Computed values

PBEsol run on intermetallic CuTaAl6 (space group P4/mmm, #123) finished: bulk modulus B_0 = 113 GPa